Calculated properties

[DFT-PBEsol] Au2PdIn (Pmmm, No. 47) (remark: doubtful: the k-mesh, or the interpolation on it, may be too coarse): b = 4.075 Å, cell length c = 4.143 Å
[DFT-PBEsol] GeO, sheet (remark: doubtful): b = 4.432 Å